## Na atom inserted into amorphous MgSiO3, charge +1, Fermi level at mid-gap, mean over cells' lowest sites
DD-PBE0 on r2SCAN geometries results
remark: not checked against measurements; a learned potential made the glass; the glass settled further in some cells
solution energy relative to a free Na atom: -3.72 eV

## low-density amorphous SiO2 network, one Ar atom, at one cell's lowest site, centred 3.35 Å from the nearest atom of the undisturbed glass, closest contact Ar to O 3.36 Å
PBE0-D3(BJ) on r2SCAN+rVV10 geometries results
remark: not checked against measurements; the glass is a bond-switching model
incorporation energy E_inc (free-gas reference, negative means bound): -0.22 eV

## trigonal W2C [P-31m, no. 162], Ru_i
DFT (r2SCAN) results
remark: not checked against measurements
solution energy of Ru relative to bulk Ru: 5.04 eV

## a-SiBCN (8 at.% H, Si28B24N54C8H10 supercell), one N2 molecule, at one cell's lowest site, centred 3.14 Å from the nearest atom of the undisturbed glass, closest contact N to H 2.78 Å
PBE0-D3(BJ) on r2SCAN+rVV10 geometries results
remark: not checked against measurements; the glass is a bond-switching model; for the intact gas, which may also react with the glass
incorporation energy E_inc (free-gas reference, negative means bound): -0.36 eV